## HfO2 (Pca21), Al on Hf's site next to Ti on Hf's site, charge 0, spin 1/2, about C1 symmetry, nucleus: Hf with 7 O at 2.02 to 2.26 Å, 2.23 Å from the atom with the most spin
r2SCAN on HSE06 geometries results
remark: a lower, rearranged state exists; the electron may be partly the host's own
N↑ − N↓ in the atom's Voronoi cell: -0.007 electrons

## 4H-SiC (P63mc), complex formed by a magnesium dopant on a silicon site and a nitrogen dopant on a carbon site, 4H polytype, charge 0, spin 1/2, on the hexagonal site of C and the quasi-cubic site of Si, about C1 symmetry, nucleus: Si with 4 C at 1.85 to 1.89 Å, 1.85 Å from the atom with the most spin
HSE results
N↑ − N↓ in the atom's Voronoi cell: 0.000 electrons
PAW-sphere s spin population of the atom: -0.003 electrons
p contribution to the site's PAW-sphere spin magnetisation: -0.007 electrons
Nd↑ − Nd↓ in the atom's PAW sphere: 0.009 electrons

## Ge, substitutional cobalt, at the measured lattice, charge 0, spin 1/2, about C3v symmetry, nucleus: Ge with 4 Ge at 2.44 to 2.45 Å, 4.01 Å from the atom with the most spin, mean of 3 alike
r2SCAN on HSE06 geometries results
remark: may be spin-contaminated
N↑ − N↓ in the atom's Voronoi cell: 0.013 electrons

## zinc-blende GaP (F-43m), Au on Ga's site, charge +1, spin 3/2, about Td symmetry, nucleus: Ga with 4 P at 2.36 Å, 7.7 Å from the atom with the most spin, mean of 12 alike
HSE results
remark: the ground state is unsure
N↑ − N↓ in the atom's Voronoi cell: 0.005 electrons
p contribution to the site's PAW-sphere spin magnetisation: 0.004 electrons
Nd↑ − Nd↓ in the atom's PAW sphere: 0.002 electrons

## cubic diamond (C), substitutional gold, charge -2, spin 1/2, about Cs symmetry, nucleus: Au with 7 C at 1.91 to 2.53 Å, part of the defect, 1.92 Å from the atom with the most spin
r2SCAN on HSE06 geometries results
N↑ − N↓ in the atom's Voronoi cell: 0.244 electrons

## zinc-blende Si0.5Ge0.5 (F-43m), manganese dopant on a silicon site, an ordered alloy, charge -1, spin 2, about Cs symmetry, nucleus: Si with 4 Ge at 2.39 to 2.41 Å, 3.94 Å from the atom with the most spin, mean of 2 alike
PBEsol on HSE06 geometries results
remark: may be spin-contaminated
N↑ − N↓ in the atom's Voronoi cell: -0.001 electrons

## AlN, cobalt dopant on an aluminum site, charge 0, spin 2, about Cs symmetry, nucleus: Al with 4 N at 1.89 to 1.90 Å, 3.11 Å from the atom with the most spin, mean of 2 alike
DD-PBE0 on HSE06 geometries results
N↑ − N↓ in the atom's Voronoi cell: 0.011 electrons

## HfSiO4 (I41/amd), B on Si's site next to a vacancy of O, charge 0, spin 1/2, about Cs symmetry, nucleus: Si with 4 O at 1.62 to 1.64 Å, 2.95 Å from the atom with the most spin
r2SCAN on HSE06 geometries results
N↑ − N↓ in the atom's Voronoi cell: 0.008 electrons

## ordered Hf0.5Zr0.5O2 (Pc), complex formed by an aluminum dopant on a hafnium site and a fluorine dopant on an oxygen site, polar orthorhombic phase, Hf and Zr in alternate (001) planes, charge +1, spin 1/2, on the O site with 2 Hf and 1 Zr at a mean 2.11 Å, about C1 symmetry, nucleus: Hf with 7 O at 2.01 to 2.46 Å, 2.46 Å from the atom with the most spin
r2SCAN on HSE06 geometries results
remark: a lower, rearranged state exists
N↑ − N↓ in the atom's Voronoi cell: -0.008 electrons

## alpha-Al2O3, complex formed by a lanthanum dopant on an aluminum site and an oxygen monovacancy, charge -1, spin 1/2, about C1 symmetry, nucleus: La with 9 O at 2.21 to 3.03 Å, part of the defect and with the most spin
PBEsol on HSE06 geometries results
N↑ − N↓ in the atom's Voronoi cell: 0.341 electrons

## Si2N2O (Cmc21), Cr on Si's site, charge -2, spin 2, about C1 symmetry, nucleus: Si with 1 O at 1.58 Å and 3 N at 1.74 to 1.75 Å, 2.98 Å from the atom with the most spin
PBEsol on HSE06 geometries results
N↑ − N↓ in the atom's Voronoi cell: 0.022 electrons

## monoclinic ZrO2 (P21/c), Ga on Zr's site next to Ti on Zr's site, charge 0, spin 1/2, about C1 symmetry, nucleus: Zr with 7 O at 2.05 to 2.23 Å, 2.15 Å from the atom with the most spin
DD-PBE0 on HSE06 geometries results
remark: a lower, rearranged state exists
N↑ − N↓ in the atom's Voronoi cell: -0.015 electrons

## hexagonal BN, complex formed by antisite boron on the nitrogen sublattice and a magnesium dopant on a boron site, at the measured lattice, charge 0, spin 1/2, about C1 symmetry, nucleus: N with 3 B at 1.45 to 1.47 Å, 2.52 Å from the atom with the most spin
r2SCAN on HSE06 geometries results
N↑ − N↓ in the atom's Voronoi cell: 0.020 electrons

## β-Ga2O3 (C2/m), osmium dopant on a gallium site, charge +2, spin 3/2, on the Ga site with 6 O at a mean 2.00 Å, about Cs symmetry, nucleus: Os with 6 O at 1.92 to 2.00 Å, part of the defect and with the most spin
PBEsol on HSE06 geometries results
N↑ − N↓ in the atom's Voronoi cell: 1.861 electrons

## rutile SnO2 (P42/mnm), complex formed by a nitrogen dopant on an oxygen site and an antimony dopant on a tin site, charge +1, spin 1/2, about Cs symmetry, nucleus: Sn with 5 O at 2.04 to 2.13 Å and 1 N at 2.14 Å, 2.14 Å from the atom with the most spin
DD-PBE0 on HSE06 geometries results
N↑ − N↓ in the atom's Voronoi cell: -0.006 electrons

## bixbyite In2O3, complex formed by a hafnium dopant on an indium site and an indium monovacancy, charge -1, spin 1/2, on the In site with 6 O at a mean 2.18 Å and the In site with 6 O at a mean 2.19 Å, about C1 symmetry, nucleus: O with 4 In at 2.16 to 2.22 Å, 2.66 Å from the atom with the most spin
r2SCAN on HSE06 geometries results
remark: this charge is never the stable one
N↑ − N↓ in the atom's Voronoi cell: 0.074 electrons